Simulation summary

1. PH3 on graphite(0001), coverage 0.77 per nm², intact: r2SCAN+rVV10 deformation energy of the surface 0.01 eV, deformation energy of the adsorbate 0.00 eV, interaction energy of the deformed adsorbate and surface -0.21 eV, nonlocal dispersion term of the adsorption energy -0.15 eV, zero-point energy change on adsorption 0.03 eV, highest harmonic wavenumber of the adsorbate 2395 cm-1
2. Zr(NMe2)4 adsorbed on hydroxylated β-Ga2O3(010), with 5.8 terminal OH and 5.8 bridging OH per nm², coverage 0.73 per nm², intact: r2SCAN+rVV10 (remark: at best metastable, as a reacted form is lower in r2SCAN+rVV10) deformation energy of the surface 1.39 eV, deformation energy of the adsorbate 1.73 eV, interaction energy of the deformed adsorbate and surface -5.02 eV, nonlocal dispersion term of the adsorption energy -0.97 eV